Task: estimate the r²SCAN+rVV10 result for HF/m-ZrO2(-111) at a coverage of 3.0 HF per nm², starting from the clean surface (periodic surface cell, 1.33 nm² in area) (remark: a rebuilt layer, which a real surface needn't reach).
Answer: mean Bader charge before modification of surface O bonded to 1 H of the added atoms -1.22 e, post-modification mean Bader charge of surface O bound to 1 added H -1.28 e, starting mean length of the surviving O–Zr back bonds at surface O to which 1 added H will be bonded 1.979 angstrom and post-modification average O–Zr back-bond distance (unbroken bonds) at surface O sites with 1 added H 2.168 angstrom

Task: estimate the GGA-PBEsol result for HfO2:(Lu,Ta) in the polar Pca2₁ phase, on 3.12% and 3.12% of cation sites respectively (zero stress, single Hf30LuTaO64 SQS cell, homogeneous polarization switching with polar and spacer layers interchanged) (remark: not checked against measurements; another path to the same state is lower).
Answer: transition-state energy for polarization switching, relative to the initial polar state 84.7 meV per formula unit

Q: What does HSE06 on r²SCAN geometries (VASP) give for Hf substituting for Si at an intrinsic stacking fault (ISF) on (111) in Si (elemental silicon) [Fd-3m, No. 227] (0 charge state, referenced to the corresponding site in the bulk) (remark: not checked against measurements; a lower structure may be missing)?
A: The E_seg (hexagonal stacking, 0.4 Å from the fault midplane) is -0.321 eV, the E_seg (hexagonal stacking, 2.8 Å from the fault midplane) is -0.066 eV and the segregation energy in a cubic-stacked layer 3.6 Å from the fault centre is -0.342 eV.

Q: What does PBEsol on rescaled r²SCAN geometries give for an isolated 1.24 nm thick (111) slab of NiSi2 (nickel disilicide) [Fm-3m, No. 225] (12 atomic planes, both surfaces ending in Si 0.78 Å above the adjacent Ni plane as cut, ordered O overlayer adsorbed on the upper surface at a coverage of 8 atoms nm⁻²) (remark: this method missed its lab check on elements' work functions)?
A: The work function Φ averaged over both faces is 5.47 eV.